Relaxed structures from a DFT study of Al(MeCp)Cl2 adsorbed on Al-terminated D023-ZrAl3(110)

They can include metastable forms and reference structures, such as a clean host or a free molecule. Learned potentials proposed many of the starting structures, and made any amorphous part.

A slab (Al67C6Cl2H7Zr18), relaxed in rev-vdW-DF2 with the first 48 atoms held:
100
Lattice="12.1265 0 0 -0.2084 12.1247 0 0 0 27.5" pbc="T T F"
Al 6.063 0 6
Al 0.993 1.01 6
Al 8.05 2.021 6
Al 2.979 3.031 6
Al 10.036 4.042 6
Al 4.966 5.052 6
Al -0.104 6.062 6
Al 6.952 7.073 6
Al 1.882 8.083 6
Al 8.938 9.094 6
Al 3.869 10.104 6
Al 10.925 11.114 6
Al 3.529 0.505 7.417
Zr 10.662 1.439 7.417
Zr 5.437 2.602 7.417
Al 0.444 3.537 7.417
Al 7.502 4.546 7.417
Zr 2.508 5.481 7.417
Zr 9.41 6.644 7.417
Al 4.416 7.579 7.417
Al 11.474 8.588 7.417
Zr 6.481 9.523 7.417
Zr 1.256 10.685 7.417
Al 8.389 11.62 7.417
Al 6.063 0 8.834
Al 0.993 1.01 8.834
Al 8.05 2.021 8.834
Al 2.979 3.031 8.834
Al 10.036 4.042 8.834
Al 4.966 5.052 8.834
Al -0.104 6.062 8.834
Al 6.952 7.073 8.834
Al 1.882 8.083 8.834
Al 8.938 9.094 8.834
Al 3.869 10.104 8.834
Al 10.925 11.114 8.834
Zr 3.451 0.581 10.25
Al 10.584 1.516 10.25
Al 5.515 2.525 10.25
Zr 0.522 3.46 10.25
Zr 7.423 4.623 10.25
Al 2.43 5.558 10.25
Al 9.488 6.567 10.25
Zr 4.495 7.502 10.25
Zr 11.396 8.665 10.25
Al 6.403 9.599 10.25
Al 1.334 10.608 10.25
Zr 8.467 11.543 10.25
Al 8.046 2.029 11.564
Al 10.038 4.047 11.6
Al 12.017 6.059 11.599
Al 1.874 8.086 11.564
Al 3.872 10.106 11.58
Al 5.853 12.122 11.581
Al 1.005 1.033 11.723
Al 2.959 3.019 11.722
Al 4.974 5.06 11.713
Al 6.95 7.052 11.705
Al 8.96 9.099 11.707
Al 10.92 11.109 11.707
Zr 10.641 1.454 13.043
Zr 5.432 2.584 13.041
Zr 2.497 5.5 13.041
Zr 6.49 9.512 13.021
Zr 1.275 10.69 13.04
Zr 9.411 6.648 13.138
Al 3.455 0.577 13.423
Al 0.46 3.519 13.434
Al 7.436 4.574 13.369
Al 4.503 7.507 13.415
Al 11.444 8.657 13.383
Al 8.458 11.54 13.406
Al 8.018 1.968 14.199
Al 1.935 8.112 14.197
Al 3.892 10.111 14.224
Al 5.846 12.1 14.226
Al 9.975 3.969 14.339
Al -0.03 6.112 14.335
Al 0.987 1.039 14.544
Al 2.948 3.037 14.542
Al 4.965 5.041 14.521
Al 10.936 11.124 14.505
Al 6.938 7.05 14.59
Al 8.944 9.126 14.596
Al 9.69 6.383 15.927
Cl 9.495 4.181 16.72
Cl 11.925 6.45 16.714
H 5.844 8.376 16.682
H 7.729 10.301 16.767
C 6.895 8.214 16.921
C 7.907 9.24 16.948
C 7.463 7.032 17.395
H 11.222 9.059 17.387
H 6.951 6.082 17.546
C 9.088 8.697 17.474
H 10.219 10.52 17.607
C 8.863 7.279 17.679
C 10.314 9.456 17.865
H 9.432 6.692 18.406
H 10.468 9.381 18.954

A slab (Al67C6Cl2H7Zr18), relaxed in rev-vdW-DF2 with the first 48 atoms held:
100
Lattice="12.1265 0 0 -0.2084 12.1247 0 0 0 27.5" pbc="T T F"
Al 6.063 0 6
Al 0.993 1.01 6
Al 8.05 2.021 6
Al 2.979 3.031 6
Al 10.036 4.042 6
Al 4.966 5.052 6
Al -0.104 6.062 6
Al 6.952 7.073 6
Al 1.882 8.083 6
Al 8.938 9.094 6
Al 3.869 10.104 6
Al 10.925 11.114 6
Al 3.529 0.505 7.417
Zr 10.662 1.439 7.417
Zr 5.437 2.602 7.417
Al 0.444 3.537 7.417
Al 7.502 4.546 7.417
Zr 2.508 5.481 7.417
Zr 9.41 6.644 7.417
Al 4.416 7.579 7.417
Al 11.474 8.588 7.417
Zr 6.481 9.523 7.417
Zr 1.256 10.685 7.417
Al 8.389 11.62 7.417
Al 6.063 0 8.834
Al 0.993 1.01 8.834
Al 8.05 2.021 8.834
Al 2.979 3.031 8.834
Al 10.036 4.042 8.834
Al 4.966 5.052 8.834
Al -0.104 6.062 8.834
Al 6.952 7.073 8.834
Al 1.882 8.083 8.834
Al 8.938 9.094 8.834
Al 3.869 10.104 8.834
Al 10.925 11.114 8.834
Zr 3.451 0.581 10.25
Al 10.584 1.516 10.25
Al 5.515 2.525 10.25
Zr 0.522 3.46 10.25
Zr 7.423 4.623 10.25
Al 2.43 5.558 10.25
Al 9.488 6.567 10.25
Zr 4.495 7.502 10.25
Zr 11.396 8.665 10.25
Al 6.403 9.599 10.25
Al 1.334 10.608 10.25
Zr 8.467 11.543 10.25
Al 6.074 0.005 11.606
Al 8.043 2.009 11.604
Al 10.03 4.042 11.588
Al -0.104 6.065 11.584
Al 1.878 8.083 11.584
Al 3.867 10.11 11.583
Al 0.986 1.007 11.681
Al 2.974 3.015 11.704
Al 4.983 5.056 11.706
Al 6.956 7.078 11.682
Al 8.958 9.115 11.718
Al 10.903 11.095 11.719
Zr 10.634 1.455 13.033
Zr 2.507 5.483 13.045
Zr 9.431 6.641 13.038
Zr 6.465 9.546 13.031
Zr 1.257 10.664 13.038
Zr 5.445 2.586 13.135
Al 8.415 11.594 13.342
Al 3.436 0.571 13.39
Al 0.492 3.473 13.388
Al 7.432 4.633 13.384
Al 4.484 7.526 13.398
Al 11.41 8.65 13.412
Al 10.039 4.05 14.238
Al -0.093 6.059 14.238
Al 1.886 8.071 14.238
Al 3.859 10.097 14.227
Al 8.064 2.049 14.333
Al 5.835 12.096 14.332
Al 0.94 0.976 14.446
Al 6.987 7.121 14.448
Al 8.95 9.132 14.53
Al 10.884 11.103 14.532
Al 2.904 3.074 14.571
Al 4.932 5.118 14.576
Al 5.345 2.664 15.941
H 9.231 0.759 16.478
H 7.195 10.904 16.532
C 8.185 0.878 16.754
C 6.998 11.947 16.777
Cl 3.081 2.58 16.87
Cl 5.511 4.885 16.874
C 6.021 0.307 17.333
C 7.599 2.027 17.279
H 3.683 12.026 17.268
H 8.085 2.988 17.442
H 4.726 10.58 17.379
C 6.213 1.726 17.594
C 4.611 11.624 17.703
H 5.66 2.257 18.375
H 4.474 11.626 18.797

A slab (Al67C6Cl2H7Zr18), relaxed in rev-vdW-DF2 with the first 48 atoms held:
100
Lattice="12.1265 0 0 -0.2084 12.1247 0 0 0 27.5" pbc="T T F"
Al 6.063 0 6
Al 0.993 1.01 6
Al 8.05 2.021 6
Al 2.979 3.031 6
Al 10.036 4.042 6
Al 4.966 5.052 6
Al -0.104 6.062 6
Al 6.952 7.073 6
Al 1.882 8.083 6
Al 8.938 9.094 6
Al 3.869 10.104 6
Al 10.925 11.114 6
Al 3.529 0.505 7.417
Zr 10.662 1.439 7.417
Zr 5.437 2.602 7.417
Al 0.444 3.537 7.417
Al 7.502 4.546 7.417
Zr 2.508 5.481 7.417
Zr 9.41 6.644 7.417
Al 4.416 7.579 7.417
Al 11.474 8.588 7.417
Zr 6.481 9.523 7.417
Zr 1.256 10.685 7.417
Al 8.389 11.62 7.417
Al 6.063 0 8.834
Al 0.993 1.01 8.834
Al 8.05 2.021 8.834
Al 2.979 3.031 8.834
Al 10.036 4.042 8.834
Al 4.966 5.052 8.834
Al -0.104 6.062 8.834
Al 6.952 7.073 8.834
Al 1.882 8.083 8.834
Al 8.938 9.094 8.834
Al 3.869 10.104 8.834
Al 10.925 11.114 8.834
Zr 3.451 0.581 10.25
Al 10.584 1.516 10.25
Al 5.515 2.525 10.25
Zr 0.522 3.46 10.25
Zr 7.423 4.623 10.25
Al 2.43 5.558 10.25
Al 9.488 6.567 10.25
Zr 4.495 7.502 10.25
Zr 11.396 8.665 10.25
Al 6.403 9.599 10.25
Al 1.334 10.608 10.25
Zr 8.467 11.543 10.25
Al 6.069 -0.001 11.588
Al 8.056 2.032 11.606
Al 10.026 4.036 11.605
Al -0.103 6.056 11.584
Al 1.886 8.083 11.584
Al 3.868 10.101 11.584
Al 0.999 1.027 11.704
Al 2.986 3.035 11.681
Al 4.988 5.071 11.719
Al 6.933 7.051 11.718
Al 8.935 9.088 11.682
Al 10.907 11.11 11.706
Zr 5.465 2.586 13.032
Zr 2.507 5.502 13.039
Zr 9.425 6.619 13.032
Zr 6.46 9.525 13.038
Zr 1.257 10.683 13.045
Zr 10.654 1.455 13.135
Al 7.476 4.571 13.342
Al 3.48 0.568 13.388
Al 0.537 3.471 13.388
Al 4.481 7.516 13.412
Al 11.406 8.639 13.398
Al 8.459 11.533 13.386
Al -0.095 6.068 14.229
Al 1.879 8.095 14.238
Al 3.857 10.107 14.238
Al 5.852 12.116 14.237
Al 8.034 1.991 14.338
Al 10.054 4.069 14.328
Al 3.033 3.066 14.446
Al 8.904 9.045 14.448
Al 5.007 5.063 14.531
Al 6.941 7.034 14.53
Al 1.068 0.969 14.568
Al 10.96 11.047 14.577
Al 10.755 1.374 15.942
H 6.843 3.232 16.474
H 8.647 5.234 16.535
C 7.892 3.125 16.748
C 8.856 4.193 16.781
Cl 0.883 1.48 16.869
Cl 10.395 11.274 16.876
C 8.49 1.981 17.272
C 10.045 3.721 17.34
H 0.045 4.144 17.288
H 8.017 1.013 17.43
H 11.116 5.583 17.387
C 9.869 2.299 17.594
C 11.237 4.54 17.716
H 10.426 1.771 18.374
H 11.365 4.542 18.811

A slab (Al67C6Cl2H7Zr18), relaxed in rev-vdW-DF2 with the first 48 atoms held:
100
Lattice="12.1265 0 0 -0.2084 12.1247 0 0 0 27.5" pbc="T T F"
Al 6.063 0 6
Al 0.993 1.01 6
Al 8.05 2.021 6
Al 2.979 3.031 6
Al 10.036 4.042 6
Al 4.966 5.052 6
Al -0.104 6.062 6
Al 6.952 7.073 6
Al 1.882 8.083 6
Al 8.938 9.094 6
Al 3.869 10.104 6
Al 10.925 11.114 6
Al 3.529 0.505 7.417
Zr 10.662 1.439 7.417
Zr 5.437 2.602 7.417
Al 0.444 3.537 7.417
Al 7.502 4.546 7.417
Zr 2.508 5.481 7.417
Zr 9.41 6.644 7.417
Al 4.416 7.579 7.417
Al 11.474 8.588 7.417
Zr 6.481 9.523 7.417
Zr 1.256 10.685 7.417
Al 8.389 11.62 7.417
Al 6.063 0 8.834
Al 0.993 1.01 8.834
Al 8.05 2.021 8.834
Al 2.979 3.031 8.834
Al 10.036 4.042 8.834
Al 4.966 5.052 8.834
Al -0.104 6.062 8.834
Al 6.952 7.073 8.834
Al 1.882 8.083 8.834
Al 8.938 9.094 8.834
Al 3.869 10.104 8.834
Al 10.925 11.114 8.834
Zr 3.451 0.581 10.25
Al 10.584 1.516 10.25
Al 5.515 2.525 10.25
Zr 0.522 3.46 10.25
Zr 7.423 4.623 10.25
Al 2.43 5.558 10.25
Al 9.488 6.567 10.25
Zr 4.495 7.502 10.25
Zr 11.396 8.665 10.25
Al 6.403 9.599 10.25
Al 1.334 10.608 10.25
Zr 8.467 11.543 10.25
Al 8.051 2.015 11.582
Al 10.036 4.045 11.587
Al 12.018 6.058 11.585
Al 1.888 8.083 11.576
Al 3.875 10.113 11.608
Al 5.845 12.12 11.564
Al 1.019 1.028 11.725
Al 2.96 3.01 11.723
Al 4.96 5.045 11.676
Al 6.937 7.066 11.706
Al 8.953 9.11 11.713
Al 10.937 11.122 11.665
Zr 10.661 1.465 13.03
Zr 5.449 2.576 13.045
Zr 2.481 5.486 13.036
Zr 1.278 10.666 13.042
Zr 9.406 6.65 13.064
Zr 6.484 9.535 13.109
Al 3.491 0.531 13.427
Al 0.504 3.477 13.411
Al 7.428 4.604 13.403
Al 4.467 7.515 13.356
Al 11.392 8.667 13.409
Al 8.496 11.552 13.375
Al 6.11 0.023 14.196
Al 8.066 2.027 14.227
Al 10.031 4.053 14.24
Al 12.007 6.066 14.238
Al 1.851 8.067 14.217
Al 4.917 5.018 14.437
Al 3.821 10.08 14.356
Al 10.961 11.157 14.421
Al 1.018 1.018 14.544
Al 2.961 3.007 14.543
Al 6.974 7.022 14.576
Al 8.957 9.065 14.639
Al 6.28 9.442 15.907
Cl 6.317 7.14 16.831
Cl 4.192 9.969 16.788
H 10.848 10.129 16.84
C 9.778 10.317 16.961
H 9.871 0.43 17.067
C 8.813 9.309 17.139
C 9.164 11.591 17.167
H 6.159 0.326 17.297
H 9.016 8.252 17.305
C 7.549 9.977 17.483
C 7.837 11.403 17.52
H 7.523 1.345 17.816
C 7.075 0.346 17.91
H 6.912 9.534 18.261
H 6.749 0.213 18.955

A slab (Al67C6Cl2H7Zr18), relaxed in rev-vdW-DF2 with the first 48 atoms held:
100
Lattice="12.1265 0 0 -0.2084 12.1247 0 0 0 27.5" pbc="T T F"
Al 6.063 0 6
Al 0.993 1.01 6
Al 8.05 2.021 6
Al 2.979 3.031 6
Al 10.036 4.042 6
Al 4.966 5.052 6
Al -0.104 6.062 6
Al 6.952 7.073 6
Al 1.882 8.083 6
Al 8.938 9.094 6
Al 3.869 10.104 6
Al 10.925 11.114 6
Al 3.529 0.505 7.417
Zr 10.662 1.439 7.417
Zr 5.437 2.602 7.417
Al 0.444 3.537 7.417
Al 7.502 4.546 7.417
Zr 2.508 5.481 7.417
Zr 9.41 6.644 7.417
Al 4.416 7.579 7.417
Al 11.474 8.588 7.417
Zr 6.481 9.523 7.417
Zr 1.256 10.685 7.417
Al 8.389 11.62 7.417
Al 6.063 0 8.834
Al 0.993 1.01 8.834
Al 8.05 2.021 8.834
Al 2.979 3.031 8.834
Al 10.036 4.042 8.834
Al 4.966 5.052 8.834
Al -0.104 6.062 8.834
Al 6.952 7.073 8.834
Al 1.882 8.083 8.834
Al 8.938 9.094 8.834
Al 3.869 10.104 8.834
Al 10.925 11.114 8.834
Zr 3.451 0.581 10.25
Al 10.584 1.516 10.25
Al 5.515 2.525 10.25
Zr 0.522 3.46 10.25
Zr 7.423 4.623 10.25
Al 2.43 5.558 10.25
Al 9.488 6.567 10.25
Zr 4.495 7.502 10.25
Zr 11.396 8.665 10.25
Al 6.403 9.599 10.25
Al 1.334 10.608 10.25
Zr 8.467 11.543 10.25
Al 8.054 2.012 11.541
Al 10.038 4.044 11.586
Al 12.018 6.059 11.582
Al 1.884 8.083 11.556
Al 3.874 10.104 11.6
Al 5.849 12.122 11.613
Al 1.014 1.021 11.719
Al 2.965 3.009 11.72
Al 4.968 5.051 11.695
Al 6.934 7.071 11.711
Al 8.942 9.111 11.713
Al 10.916 11.103 11.709
Zr 10.668 1.455 13.034
Zr 5.455 2.586 13.039
Zr 2.489 5.48 13.037
Zr 1.264 10.666 13.037
Zr 9.4 6.652 13.055
Zr 6.465 9.549 13.112
Al 3.511 0.524 13.438
Al 0.515 3.467 13.423
Al 7.415 4.631 13.447
Al 4.474 7.507 13.373
Al 11.412 8.647 13.38
Al 8.456 11.589 13.38
Al 8.081 2.054 14.161
Al 10.038 4.051 14.236
Al 12 6.052 14.233
Al 1.832 8.054 14.187
Al 3.787 10.054 14.335
Al 6.109 0.044 14.386
Al 1.019 1.003 14.542
Al 2.979 3.002 14.542
Al 4.931 5.026 14.485
Al 8.979 9.099 14.502
Al 10.924 11.112 14.513
Al 6.987 7.07 14.636
Al 6.176 9.546 15.927
H 6.999 1.956 16.654
Cl 3.896 9.545 16.66
C 7.183 0.907 16.89
Cl 6.672 7.442 16.971
H 5.11 0.126 17.097
H 9.413 0.833 17.116
C 5.976 12.069 17.061
C 8.452 0.324 17.189
C 6.635 10.827 17.494
H 9.072 9.221 17.626
C 8.055 11.137 17.597
H 10.112 10.626 17.975
C 9.105 10.209 18.115
H 6.161 10.219 18.276
H 8.961 10.024 19.193
